| Compound | Space group | Case | Method | Remark | Result |
|---|---|---|---|---|---|
| CuAl2-type AgIn2 | - | +0.5% uniaxial strain along [110] | PBEsol | doubtful: the k-mesh, or the interpolation on it, may be too coarse | energy relative to the unstrained cell -0.016 meV/atom; uniaxial stress, positive in tension 0.025 GPa |
| tetragonal PtRhNiAl3 | #99 | -1.2% uniaxial strain along [110] | HISS+SOC | - | density of states within about 0.2 eV of the Fermi level 0.222 states/eV per atom; energy relative to the unstrained cell 1.446 meV/atom; uniaxial stress, positive in tension -2.278 GPa |